Computed values

| crystal | space group | case | method | remark | result |
|---|---|---|---|---|---|
| monoclinic Cd$_{3}$S$_{2}$Te | Cm | Zn-on-Cd substitution (Zn$_{\mathrm{Cd}}$) (next to 3 S and 1 Te), 1/15 substitution | AM05 | - | calculated widest gap near the Fermi level 0.644 eV; calculated gap between filled and empty levels 0.644 eV |
| monoclinic Pb$_{4}$SnSSe$_{4}$ | C2/m | (010)-oriented surface, 6.4-Å-thick slab | revTPSS | - | work function 3.89 eV |
| monoclinic Hf$_{2}$TiSnS$_{8}$ | C2/m | - | optB88-vdW | - | formation energy -1.41 eV per atom |
| tetragonal Sc$_{4}$Bi$_{2}$O | I4/mmm | - | HISS | - | density of states within about 0.2 eV of the Fermi level 0.514 states/eV per atom |
| tetragonal HfZrAg | P4/nmm | - | DFT-r2SCAN | - | lattice constant a 3.139 Å; lattice constant c 12.71 Å |
| orthorhombic CaZrO$_{3}$ | Cmcm | (010)-oriented surface, 15.5-Å-thick slab | DFT-HSE06 | - | calculated smallest direct gap 2.668 eV |
| monoclinic Sr$_{2}$ZnPAs | P2$_{1}$/m | (100)-oriented surface, 7.0-Å-thick slab | HISS | - | ionization potential 3.67 eV |
| orthorhombic GaB$_{4}$As$_{5}$ | Imm2 | - | DFT-r2SCAN | - | lattice constant a 3.489 Å; lattice constant b 17.58 Å; lattice constant c 4.974 Å; density 5.307 g/cm³; mean distance to the nearest neighbour 2.111 Å; shortest distance between two atoms 2.073 Å |
| orthorhombic ordered InAs$_{0.4}$Sb$_{0.6}$ | Imm2 | (010)-oriented surface, 11.2-Å-thick slab | r2SCAN+D3(BJ)-ATM+SOC | doubtful: it includes the strain energy of another functional's geometry | surface energy 0.53 J/m² |
| rhombohedral Hf$_{2}$CSb | R$\bar{3}$m | - | DFT-PBEsol | - | elastic constant C13 111.8 GPa; elastic constant C33 226.4 GPa; elastic constant C44 52.50 GPa; Poisson's ratio (Hill average) 0.353; longitudinal speed of sound in a polycrystal 4.214 km/s; transverse speed of sound in a polycrystal 2.006 km/s |
| trigonal AgCu$_{4}$Al$_{3}$ | P3m1 | (11$\bar{2}$0)-oriented surface, 6.8-Å-thick slab | DFT-PBEsol | - | density of states within about 0.2 eV of the Fermi level 0.364 states/eV per atom |
| orthorhombic Nb$_{4}$VTl | Amm2 | - | r2SCAN-L | - | calculated band gap 0.00 eV |
| Y3ScAl4 | P4/mmm | - | DFT-PBEsol | - | calculated band gap 0.00 eV |
| orthorhombic Bi$_{2}$SSe$_{2}$ | Pnma | (010)-oriented surface, 8.1-Å-thick slab | HSE12 | - | ionization potential 6.20 eV |
| monoclinic ordered In$_{0.5}$Al$_{0.5}$As$_{0.25}$Sb$_{0.75}$ | Cm | P-on-As substitution (P$_{\mathrm{As}}$) (next to 3 Al and 1 In), 1/6 substitution | PET-OMat-S (machine-learned potential) | - | substitution energy 0.13 eV |
| tetragonal Ga$_{2}$Te$_{5}$ | I4/m | - | DFT-PBEsol | - | formation energy -0.21 eV per atom |
| trigonal H$_{2}$P$_{2}$ZrO$_{6}$ | P$\bar{3}$ | 2D sheet, 1-layer | TASK | - | mean electron effective mass 1.45 electron masses |
| tetragonal Zr$_{2}$Ni$_{2}$GaSb | I$\bar{4}$2d | - | DFT-HSE06 | - | formation energy -0.85 eV per atom |
| monoclinic FrAsH | C2/m | - | r2SCAN+SOC | - | hole mass (harmonic mean over directions) 0.653 m_e |
| monoclinic CuNiZn$_{2}$Si | P2/m | - | DFT-r2SCAN | - | volume 13.3 Å³ per atom |
| beta-TeO$_{3}$ | - | Zn-on-Te substitution (Zn$_{\mathrm{Te}}$), 1/8 substitution | DFT-PBEsol | - | net spin moment of the cell 4 μB; largest spin moment on one atom 0.443 μB |
| VMoNi12Ga2 | I4/mmm | - | DFT-r2SCAN | - | formation energy -0.22 eV per atom |
| tetragonal Ir$_{3}$NiSi$_{2}$ | P$\bar{4}$m2 | As-on-Si substitution (As$_{\mathrm{Si}}$), 1/8 substitution | SCAN+rVV10 | - | density of states within about 0.4 eV of the Fermi level 0.562 states/eV per atom |
| tetragonal BaCdAsF | P4/nmm | - | DFT-HSE06 | - | calculated smallest direct gap 1.705 eV |